DFT results

| Formula | System | Functional | Remark | (+2/+1) charge transition level above the a-Al2O3 VBM [eV] | Ec − E(+2/+1), amorphous Al2O3 [eV] | (+2/+1) charge transition level above the a-SiO2 VBM [eV] | Ec − E(+2/+1), amorphous SiO2 [eV] | (+1/0) charge transition level above the a-Al2O3 VBM [eV] | Ec − E(+1/0), amorphous Al2O3 [eV] |
|---|---|---|---|---|---|---|---|---|---|
| oxygen vacancy near the a-Al2O3/a-SiO2 interface | 5.9 Å from interface 2 in a-SiO2, coordinated by 2 Si | HSE06 | one site in one model; a metastable level; not converged with the cell's size; this method missed its lab check | 2.93 | 2.50 | 3.43 | 4.05 | 0.77 | 4.67 |